DFT results

r2SCAN meta-GGA run on GdRu2Al10 (Cmcm) finished: average partial charge on gadolinium by Bader partitioning = 1.42 e, average partial charge on ruthenium by Bader partitioning = -5.31 e, average partial charge on aluminum by Bader partitioning = 0.92 e
r2SCAN meta-GGA run on CaInNbO₅ (C2/c) finished: average QTAIM atomic volume of Ca = 13.2 Å^3, average QTAIM atomic volume of In = 15.4 Å^3, average QTAIM atomic volume of Nb = 8.9 Å^3, average QTAIM atomic volume of O = 16.6 Å^3
r2SCAN meta-GGA run on Pt₃Bi₂ (Ibam) finished: E_form = -0.14 eV/atom
r2SCAN meta-GGA run on LaNiRhSbP (P4/nmm) finished: ω_p = 4.10 eV, rms electron group velocity at E_F = 5.53 ×10⁵ m/s, ρλ = 16.6 ×10⁻¹⁶ Ω m², plasma frequency along the direction where it is lowest = 2.10 eV, maximum Drude plasma frequency = 4.79 eV, ρλ product along the best axis = 12.2 ×10⁻¹⁶ Ω m²
r2SCAN+U+rVV10 run on ZnMn₂Cl₆ (C2/c) finished: energy separation to the next valence band of the same spin = 0.00 eV
r2SCAN+rVV10 run on C16H14CaO8 (C2/c) finished: nearest-neighbour bond length d(H–O) = 0.97 angstrom, nearest-neighbour bond length d(H–C) = 1.08 angstrom, nearest-neighbour bond length d(C–O) = 1.22 angstrom, closest C–C contact distance = 1.38 angstrom, nearest-neighbour bond length d(Ca–O) = 2.35 angstrom
r2SCAN meta-GGA run on Cu₄Hf₇S₁₆ (R3m) finished: E_form = -1.46 eV/atom
r2SCAN+rVV10 run on CsAgMnTe₃ (P2₁/m) finished: Fermi-level DOS including spin-orbit effects = 0.41 per eV per atom